crystal & space group & theory & result \\
\hline
Mg$_2$CoNb$_2$O$_8$ & C2/c & r2SCAN+U & Mg root mean square displacement (1D RMSD) at 298 K 0.076 Å; Co root mean square displacement (1D RMSD) at 298 K 0.075 Å; Nb root mean square displacement (1D RMSD) at 298 K 0.063 Å; O root mean square displacement (1D RMSD) at 298 K 0.078 Å \\
MgRu2O6 & P42/mnm & r²SCAN & Mg root mean square displacement (1D RMSD) at 298 K 0.070 Å; Ru root mean square displacement (1D RMSD) at 298 K 0.052 Å; O root mean square displacement (1D RMSD) at 298 K 0.072 Å \\
LiHo$_3$Ge$_2$O$_8$F$_2$ & C2/c & r²SCAN & Li root mean square displacement (1D RMSD) at 298 K 0.172 Å; Ho root mean square displacement (1D RMSD) at 298 K 0.065 Å; Ge root mean square displacement (1D RMSD) at 298 K 0.064 Å; O root mean square displacement (1D RMSD) at 298 K 0.082 Å; F root mean square displacement (1D RMSD) at 298 K 0.110 Å \\
BaCa2In6O12 & P-6 & r²SCAN & Ba root mean square displacement (1D RMSD) at 298 K 0.092 Å; Ca root mean square displacement (1D RMSD) at 298 K 0.079 Å; In root mean square displacement (1D RMSD) at 298 K 0.064 Å; O root mean square displacement (1D RMSD) at 298 K 0.080 Å \\
NdRh4B4 & P42/nmc & r²SCAN & Nd root mean square displacement (1D RMSD) at 298 K 0.066 Å; Rh root mean square displacement (1D RMSD) at 298 K 0.066 Å; B root mean square displacement (1D RMSD) at 298 K 0.081 Å \\
LiGaBr3 & P21/m & r2SCAN+rVV10 & Li root mean square displacement (1D RMSD) at 298 K 0.216 Å; Ga root mean square displacement (1D RMSD) at 298 K 0.134 Å; Br root mean square displacement (1D RMSD) at 298 K 0.152 Å \\
V$_2$MoF$_8$ & C2/m & r2SCAN+U & V root mean square displacement (1D RMSD) at 298 K 0.080 Å; Mo root mean square displacement (1D RMSD) at 298 K 0.082 Å; F root mean square displacement (1D RMSD) at 298 K 0.114 Å \\
Ti$_5$CuSb$_2$ & I4/mcm & r²SCAN & Ti root mean square displacement (1D RMSD) at 298 K 0.080 Å; Cu root mean square displacement (1D RMSD) at 298 K 0.083 Å; Sb root mean square displacement (1D RMSD) at 298 K 0.074 Å \\